Simulation summary

ZrSn$_{2}$SSe$_{5}$ (P3m1, no. 156) by r2SCAN+rVV10 -> calculated smallest direct gap 1.090 eV